Calculated properties

PBEsol predicts that Sc2S (P-3m1) has a formation energy of -1.33 eV per atom.
r2SCAN gives tetragonal potassium thallium tantalum selenide (K2TlTaSe4) (I-42m, tetragonal) (-1.2% biaxial strain in the (001) plane) a lattice constant a of 7.942 Å, a lattice constant c of 7.998 Å, a density of 5.131 g/cm³, a mean distance to the nearest neighbour of 2.724 Å, a shortest distance from Se to its first shell of neighbours of 2.406 Å and a longest distance from Se to its first shell of neighbours of 2.406 Å.
r2SCAN gives orthorhombic barium calcium magnesium telluride (BaCaMgTe3) (Cmcm, orthorhombic) a lattice constant a of 4.623 Å, a lattice constant b of 15.33 Å, a lattice constant c of 11.85 Å, a density of 4.625 g/cm³ and a mean distance to the nearest neighbour of 2.973 Å.
r2SCAN gives GaAlAsSb (P3m1) (at 2 GPa) a calculated band gap of 0.78 eV.
HSE06 predicts that CdYAl (P63/mmc) has a bulk modulus of 67 GPa.
r2SCAN+D3(BJ) gives GeH3Cl (Cmc21) (at 1.5 GPa) a volume of 14.0 Å³ per atom.
r2SCAN predicts that triclinic BiBr3Cl3Li2Rb (P1, triclinic) (-1% biaxial strain in the (100) plane) has a longest distance from Rb to its first shell of neighbours of 3.557 Å and a strain normal to the (100) plane of 0.767 %.
PET-MAD-S 1.6 (machine-learned potential) predicts that tetragonal strontium sulfide (SrS2) (I4/mcm, tetragonal) (at 4.5 GPa) has a volume of 22.4 Å³ per atom.
HSE06 gives CsZn4BiAs2 (P4/mmm) (+2% uniaxial strain along [001]) (remark: doubtful) a calculated band gap of 0.23 eV.
MACE-MPA-0 (machine-learned potential) predicts that Fe3PtMn2 (Cmmm) has a volume of 12.4 Å³ per atom.
r2SCAN+rVV10 predicts that monoclinic calcium cadmium tin oxide (CaCdSn3O8) (Cm, monoclinic) has a volume of 13.5 Å³ per atom.
PBEsol predicts that Li2SnGeSe3S (Cm) (+0.8% biaxial strain in the (100) plane) has a lowest optical phonon at the zone centre (negative if imaginary) of 33.55 cm⁻¹, a mean electronic relative permittivity of 9.449 and a long-wavelength refractive index (mean over directions) of 3.074.
LDA gives cubic CTe2 (Pa-3, cubic) a formation energy of 1.31 eV per atom.
r2SCAN predicts that orthorhombic hafnium niobium molybdenum carbide (HfNbMo2C4) (Pmm2, orthorhombic) has a density of states within about 0.2 eV of the Fermi level of 0.433 states/eV per atom.
HSE06 gives HfPb2 (Cmcm) a lowest optical phonon at the zone centre (negative if imaginary) of 38.68 cm⁻¹.
r2SCAN gives tetragonal MgAu5Al intermetallic (P4/mmm, tetragonal) a resistivity at 300 K of 8.5 μΩ cm.
r2SCAN+rVV10 gives monoclinic cesium lithium magnesium sulfide (CsLiMgS2) (C2/m, monoclinic) a calculated smallest direct gap of 3.791 eV.
HLE16 gives rhombohedral calcium mercury chloride (CaHgCl2) (R-3m, rhombohedral) a calculated band gap of 3.10 eV.
HSE06 gives tetragonal BLi2O4Sc (I-4, tetragonal) a calculated smallest direct gap of 7.063 eV.
mBEEF predicts that cubic CaCu4Cd intermetallic (F-43m, cubic) (on the lattice of CaCu4In) has a density of states within about 0.2 eV of the Fermi level of 0.527 states/eV per atom.
PET-OMat-S (machine-learned potential) predicts that Co4Zn (I4/m) (at 12 GPa) (remark: without LO-TO splitting) has a highest zone-center phonon frequency of 292 cm⁻¹.
r2SCAN+D3(BJ)-ATM predicts that tetragonal BiIn2Pt4SbTi4 (I-4, tetragonal) (+4.5% uniaxial strain along [110], other dimensions held) has a calculated smallest direct gap of 0.768 eV.
r2SCAN+D4 gives tetragonal Ag5BrI4 (I4/mmm, tetragonal) (+1% biaxial strain in the (110) plane) a volume of 27.7 Å³ per atom.
BLYP gives tetragonal cesium silver magnesium telluride (CsAgMgTe2) (I-4m2, tetragonal) a mean electronic relative permittivity of 5.838, a long-wavelength refractive index (mean over directions) of 2.416 and a birefringence (extraordinary less ordinary index) of -0.187.